{"compound": "2H-NbSe₂", "space_group": "P6₃/mmc, no. 194", "system": "+3% biaxial strain in the (0001) plane", "method": "mBEEF", "density of states within about 0.2 eV of the Fermi level [states/eV per atom]": 1.027}
{"compound": "Ti3W3Si4", "space_group": "Amm2", "method": "GAM", "density of states within about 0.2 eV of the Fermi level [states/eV per atom]": 0.645}
{"compound": "BaPt3B2", "space_group": "P6/mmm", "system": "on the lattice of BaRh3B2", "method": "PBEsol", "density of states within about 0.2 eV of the Fermi level [states/eV per atom]": 0.534, "Drude plasma energy (mean over directions) [eV]": 5.100, "Drude plasma energy (in the basal plane) [eV]": 4.775, "Drude plasma energy (along c) [eV]": 5.695, "resistivity times mean free path, ρλ (mean over directions) [10⁻¹⁶ Ω m²]": 10.46, "resistivity times mean free path, ρλ (in the basal plane) [10⁻¹⁶ Ω m²]": 10.90}
{"compound": "BaPdZn2Ge", "space_group": "Imm2", "system": "at 2 GPa", "method": "r2SCAN", "density of states within about 0.2 eV of the Fermi level [states/eV per atom]": 0.337}